1. the first intermediate in the aqueous cleavage of the Mo-O bond of MoO2(OH)-OMoO2OH (a cluster model of MoO3) by H3PO4, 2 further explicit waters, etchant at 1 mol/L, a path on which the metal first binds the new group; at this point: with the bond whole and a new group other than water on the metal: B3LYP-D4/C-PCM Mo-O distance (bond to the leaving group) 1.974 Å
2. alpha-aluminum oxide (R-3c), F_O–Ca_Al pair, most stable geometry for each charge state: r2SCAN meta-GGA (remark: not checked against measurements) relaxation volume (charge -2, Fermi level at the valence band top) 17.9 Å³, relaxation volume (charge -2, Fermi level at the conduction band bottom) 2.0 Å³, slope of the formation energy with tensile biaxial strain in the (001) plane (charge -2, Fermi level at the valence band top) -742 meV/%, slope of the formation energy with tensile strain under uniaxial stress along [100] (charge -2, Fermi level at the valence band top, minimum over orientations) -289 meV/%, slope of the formation energy with tensile strain under uniaxial stress along [100] (charge -2, Fermi level at the valence band top, maximum over orientations) -243 meV/%
3. initial complex formed between PtF6 and CH3OH in the gas phase before protolytic cleavage to Pt(CH3O)F5 and HF, triplet state: r²SCAN-D4//ωB97X-D3(BJ) (remark: not checked against measurements; strong spin-orbit coupling is left out) enthalpy at 298 K relative to the separated reactants -100.4 kJ/mol
4. interstitial H in amorphous In-Ge oxide (In:Ge = 5:1), charge -1, with H bonded to Ge at 1.51 Å, and 2.22 Å from the nearest O: r2SCAN meta-GGA (remark: a learned potential made the glass; this method's wavenumbers just missed their lab check) highest harmonic wavenumber of H 2157 cm-1, Bader charge of H -0.30 e
5. the reaction N2O* → NO* + N* on Mo(110) precovered with 2.7 CH2CHCH2 per nm², 1.12 nm² cell: harmonic transition-state theory on r²SCAN+rVV10//rev-vdW-DF2 (remark: the same calculation in rev-vdW-DF2 missed its lab check on clean surfaces' barriers) log10 of the backward rate constant in s⁻¹ (300 °C, per site at unit coverages) -9.6, log10 of the reaction probability per collision from the gas (300 °C, if the layer doesn't block it) 0.0
6. anatase TiO2(001), initially without adsorbates, modified by swapping 5.5 O per square nanometre for 2 F apiece, 1.28 nm² slab cell: r²SCAN+rVV10 (remark: from a provisional projection; the starting surface has a lower form) mean ICOHP of the intact back bonds to O before the modification (surface Ti bonded to 1 F of the added atoms) -4.31 eV, mean ICOHP of the intact back bonds to O after the modification (surface Ti bonded to 1 F of the added atoms) -4.87 eV
7. A-type lanthana, V_O–Al_La pair, charge +1, spin 1/2, on the O site with 6 La at a mean 2.73 Å, about Cs symmetry, nucleus: La with 7 O at 2.35 to 2.77 Å, 3.82 Å from the atom with the most spin, mean of 2 alike: HSE06 hybrid DFT (remark: the isotropic part lacks core polarization) isotropic ¹³⁹La hyperfine coupling a 14.3 MHz, axial ¹³⁹La hyperfine coupling b (A∥ = a + 2b) 0.20 MHz
8. gallium zinc oxide (amorphous, 2 Ga per 1 Zn), O atom (bonded to 2 Ga and 1 Zn; 2.55 Å from the defect) at an O vacancy (charge +2; the missing O was bonded to 3 Ga and 1 Zn; nearest metals Ga at 2.4 Å, Ga at 2.4 Å, Ga at 2.5 Å, Zn at 2.7 Å and Zn at 3.0 Å): HSE06 on r²SCAN geometries (remark: such values missed their lab check; a learned potential made the glass; includes a lasting rearrangement of the glass; the sign means little, as η is near 1) quadrupole coupling C_Q of ¹⁷O -5.83 MHz
9. dissociation of adsorbed Rh(CH2CHCH2)(CO)2 into adsorbed Rh(CH2CHCH)(CO)2 and H on CO-precovered Rh(211) (7.5 CO per nm²), slab cell with a surface area of 1.07 nm²: harmonic transition-state theory on optB88-vdW//rev-vdW-DF2 (remark: the same calculation in rev-vdW-DF2 missed its lab check on clean surfaces' barriers; the layer rearranges into a higher form than its reference, and a lower one may exist; the barrier may be too high, as the path starts above the reactants' lowest state; may be too fast, as any rise to the separated fragments isn't counted) log10 of the forward rate constant in s⁻¹ (200 °C) 3.6, log10 of the forward rate constant in s⁻¹ (300 °C) 5.2, log10 of the forward rate constant in s⁻¹ (400 °C) 6.3
10. indium zinc oxide (amorphous, 2 In per 1 Zn), O atom (bonded to 1 In and 3 Zn; 3.51 Å from the defect) at interstitial H (charge +1; as a hydroxyl; nearest metals Zn at 2.4 Å, In at 2.5 Å, Zn at 2.5 Å, In at 2.9 Å and Zn at 3.1 Å): LAK on r²SCAN geometries (remark: such values missed their lab check; a learned potential made the glass; the sign means little, as η is near 1) quadrupole coupling C_Q of ¹⁷O 1.67 MHz
11. reactant complex of the gas-phase oxidative addition Ir(MeCp) + Cl2 → Ir(MeCp)Cl2, triplet state: ωB97X-D3(BJ) Cl-Cl distance (bond that the reaction breaks) 1.99 Å, Cl-Cl Mayer bond order (bond that the reaction breaks) 1.08, Ir-Cl distance (shorter bond that the reaction forms) 4.96 Å, Ir-Cl Mayer bond order (shorter bond that the reaction forms) 0.00, Ir-Cl distance (longer bond that the reaction forms) 6.88 Å, Ir-Cl Mayer bond order (longer bond that the reaction forms) 0.00
12. the reaction Co(CO)4* → Co(CO)3* + CO* on Si-terminated CoSi2(111) precovered with 8.1 Cl per nm², 1.12 nm² cell: harmonic transition-state theory on rev-vdW-DF2 (remark: this method missed its lab check on clean surfaces' barriers; the surface itself rearranges; may be too fast, as any rise to the separated fragments isn't counted) log10 of the forward rate constant in s⁻¹ (200 °C) 1.2, log10 of the forward rate constant in s⁻¹ (300 °C) 3.4, log10 of the forward rate constant in s⁻¹ (400 °C) 5.0, log10 of the reaction probability per collision from the gas (300 °C, if the layer doesn't block it) -10.9
13. In-Ga-Zn oxide (amorphous, 3:1:2 metal atomic ratio), O atom (bonded to 3 Ga; 2.55 Å from the defect) at an O vacancy with one H 2.0 Å away (charge -1; as H on metal; the missing O was bonded to 3 In; the metals nearest to the vacant site are In at 1.7 Å, In at 1.7 Å, In at 2.2 Å, Ga at 3.6 Å and Ga at 3.6 Å): LAK on r²SCAN geometries (remark: such values missed their lab check; a learned potential made the glass; metals trap two of the electrons, and in HSE06 such forms are almost never as stable as charge +1) quadrupole coupling C_Q of ¹⁷O 5.58 MHz
14. cassiterite (tin dioxide), V_Sn, in the q = -4 charge state: PBEsol (partly with r²SCAN force constants) + T-matrix (remark: not checked against measurements; the defect's scattering is probably a little low; a charged defect's resonance can depend on the cell's size; the change in the bonds probably reaches beyond the atoms calculated; a lower structure may have been missed; this charge state may not be the stable one) lowest resonant phonon-scattering frequency (sharp or broad, from the scattering phase shifts) 2.2 THz
15. bilayer of GaSe-type Ga2SSe (Se-Ga-Ga-S from the bottom) on GaSe with its upper layer shifted 7/12 of the cell's long diagonal from AbbA AccA stacking, sites lettered from the bottom, anions in capitals, strained to a common lattice, AbbA BaaB is at 1/3: r²SCAN+rVV10 (remark: not checked against measurements) energy relative to AbbA BaaB stacking 10.33 meV per unit cell, interlayer spacing between the facing atomic planes 3.383 Å, electrostatic potential step (vacuum above minus below) -221.6 mV
16. In-Ga-Zn oxide (amorphous, 1:4:1 metal atomic ratio), H atom (neighbours Ga at 1.62 Å (which has 3 O), Ga at 1.79 Å (4 O); nearest O at 2.49 and 2.69 Å) at an O vacancy holding two H (charge 0; as two H on metals; the missing O was bonded to 3 Ga and 1 Zn; nearest metals Ga at 1.7 Å, Ga at 2.0 Å, Ga at 2.4 Å, Zn at 2.7 Å and Ga at 3.5 Å): HSE06 on r²SCAN geometries (remark: such values missed their lab check, which had only other elements; a learned potential made the glass) quadrupole coupling C_Q of ²H 0.090 MHz, field-gradient asymmetry η 0.20
17. Cl atom on Cp-precovered (1.9 nm⁻²) Co/Si-terminated CoSi(100), slab cell with a surface area of 1.56 nm²: rev-vdW-DF2 (remark: this method missed its lab check on clean surfaces) adsorption energy (negative if bound) -3.52 eV
18. wurtzite beryllium oxide, Na_i, most stable configuration on the diffusion path: DFT (PBEsol) (remark: not checked against measurements) relaxation volume (charge +1, Fermi level at the valence band top) 14.4 Å³, relaxation volume (charge +1, Fermi level at the conduction band bottom) 22.1 Å³
19. hydrogen-terminated Si(110) surface, reaction Si(SiH3)4(g) + H* → Si(SiH3)3* + SiH4(g) (exchange with a surface group; the two bonds swap partners) at a surface Si atom, A_cell = 1.25 nm²: RPBE//r²SCAN+rVV10 (remark: not checked against measurements) adsorption energy before reaction (negative if bound) 0.22 eV, reaction energy (from the separated reactants to the separated products) 0.52 eV
20. anatase TiO2 with 2 Y for Ti and 1 O vacancy in 24 formula units, lowest arrangement found, stress-free, space group Pm, the ideal anatase cell's axes a ≤ b: DFT (PBEsol) (remark: not checked against measurements; the cell is polar, so this may be a frozen ferroelectric's response; includes local shifts around the defects) ionic polarization from formal charges 2.0 μC/cm²
21. wurtzite GaN with 12.5% Be and 12.5% Ge on the cation sublattice, stress-free, Ga36Be6Ge6N48 SQS supercell, one configuration, monodomain: DFT (PBEsol) (remark: not checked against measurements) elastic constant C11 348 GPa, elastic constant C12 123 GPa, elastic constant C13 89 GPa, elastic constant C33 375 GPa, elastic constant C44 95 GPa
22. product-side complex on the gas-phase ligand-exchange pathway from Ir(CH3)3F3 + Al(CH3)3 to Ir(CH3)4F2 + Al(CH3)2F, spin doublet: PBE0-D3(BJ)//ωB97X-D3(BJ) (remark: not checked against measurements; strong spin-orbit coupling is left out) enthalpy at 298 K relative to the separated reactants -295.1 kJ/mol
23. gallium zinc oxide (amorphous, 1 Ga per 5 Zn), O atom (bonded to 2 Ga and 1 Zn; 2.96 Å from the defect) at an O vacancy holding two H (charge +2; as one H on metal and a hydroxyl; the missing O was bonded to 2 Ga and 1 Zn; nearest metals Ga at 1.7 Å, Zn at 2.0 Å, Ga at 2.9 Å, Zn at 3.0 Å and Ga at 3.3 Å): r2SCAN meta-GGA (remark: such values missed their lab check; a learned potential made the glass) quadrupole coupling C_Q of ¹⁷O 5.00 MHz, field-gradient asymmetry η 0.74
24. SiO2(101) (α-cristobalite, 4.9 single silanols/nm²), band of the Si-O stretch of OH bonded to Hf and Si (one mode per cell) at the reacting site before the step O-HfCl3* + NH3 → O-HfCl2(NH2)* + HCl (earlier: HfCl4 binds at O-H and loses Cl as HCl), 1.6 nm² per periodic cell: DFT (PBEsol) (remark: such values missed their lab check in r2SCAN+rVV10; less sure, as it couples to atoms that were held) harmonic wavenumber 809 cm-1
25. indium gallium oxide (amorphous, 1 In per 2 Ga), Ga atom (bonded to 4 O; 3.43 Å from the defect) at an O vacancy holding one H (charge -1; as H on metal; the missing O was bonded to 2 In and 2 Ga; nearest metals In at 1.8 Å, Ga at 2.0 Å, In at 2.1 Å, Ga at 2.5 Å and Ga at 3.7 Å): HSE06 on r²SCAN geometries (remark: such values missed their lab check; a learned potential made the glass; metals trap two of the electrons, and in HSE06 such forms are almost never as stable as charge +1) quadrupole coupling C_Q of ⁷¹Ga 21.2 MHz
26. the aqueous oxidation of the Si-C bond of Si(OH)2F-CH2SiH3 (a cluster model of SiC or SiCO) by HO2⁻, 3 further explicit waters, etchant at 1 mol/L, multistep oxidation: r²SCAN-D4/SMD//B3LYP-D4 (remark: this method missed its lab check; the change with temperature is unreliable) log10 of the Eyring rate per bond in s⁻¹ (80 °C, 1 mol/L of etchant) 2.5
27. In-Ga-Zn oxide (amorphous, 2:1:2 metal atomic ratio), In atom (bonded to 5 O; 2.86 Å from the defect) at interstitial H (charge -1; as a hydroxyl; nearest metals Zn at 2.4 Å, In at 2.5 Å, Zn at 2.7 Å, In at 2.9 Å and In at 3.0 Å): r2SCAN meta-GGA (remark: not checked against measurements; a learned potential made the glass; it may ionize in a larger cell; metals trap two of the electrons, and in HSE06 such forms are almost never as stable as charge +1; without the cell's charged background, about 0.2 eV higher per unit of positive charge; with the core hole its sign may differ) initial-state In 1s binding-energy shift (relative to its element's mean in the defect-free film) 0.10 eV, initial-state In 1s binding-energy shift (relative to the same atom without the defect) 0.26 eV
28. V_O + NH complex near the a-Al2O3/a-InGaZnO4 interface, 1.5 Å from interface 1 on the amorphous InGaZnO4 side: r2SCAN meta-GGA (remark: one site in one model; a metastable level in HSE06; the glass itself may hold the carrier; the passivant doesn't stay bonded at the defect; includes a wider rearrangement of the stack; an unsure charge correction; the same calculation in HSE06 missed its lab check) transition level above valence band of amorphous InGaZnO4 (+5/+4) 1.48 eV, transition level above valence band of amorphous InGaZnO4 (+4/+3) 0.82 eV
29. amorphous InGaZnO4 of low density (5.24 g/cm³), O atom (bonded to 3 In and 1 Zn; 3.14 Å from the defect) at an O vacancy holding one H (charge -1; as H on metal; the missing O was bonded to 2 In and 1 Zn; nearest metals In at 1.5 Å, In at 1.8 Å, Zn at 2.1 Å, Ga at 3.3 Å and Zn at 3.5 Å): HSE06 on r²SCAN geometries (remark: such values missed their lab check; a learned potential made the glass; it may ionize in a larger cell; metals trap two of the electrons, and in HSE06 such forms are almost never as stable as charge +1) quadrupole coupling C_Q of ¹⁷O 2.57 MHz
30. reaction Ni(dmap)2* → Ni(CH3N(CH3)CHCH(CH3)O)(dmap)* + H* on Ni/Si-terminated NiSi(111) precovered with 1.3 dmap per nm², 1.54 nm² cell, dmap: 1-dimethylamino-2-propoxide: RPBE//rev-vdW-DF2 (remark: the clean surface was searched harder than the layer; further bonds break past the saddle) energy of the transition state less that on the clean surface, both relative to the gas -0.13 eV
31. SiCl4 adsorbed on Ru/Si-terminated CsCl-type RuSi(110) precovered with 3.1 PF3 per nm², slab cell with a surface area of 0.97 nm²: r²SCAN+rVV10//rev-vdW-DF2 (remark: the same calculation in rev-vdW-DF2 missed its lab check on clean surfaces) adsorption energy (negative if bound) -0.64 eV, change in adsorption energy from the clean surface (positive if weaker) -0.11 eV
32. amorphous Ga-Zn oxide (Ga:Zn = 5:1), O atom (bonded to 2 Ga and 1 Zn; 3.38 Å from the defect) at an O vacancy with one H 2.1 Å away (charge -1; as H on metal; the missing O was bonded to 3 Ga; the metals nearest to the vacant site are Ga at 1.5 Å, Ga at 1.7 Å, Ga at 2.5 Å, Ga at 3.5 Å and Zn at 3.5 Å): r2SCAN meta-GGA (remark: such values missed their lab check; a learned potential made the glass; metals trap two of the electrons) quadrupole coupling C_Q of ¹⁷O 5.45 MHz, field-gradient asymmetry η 0.36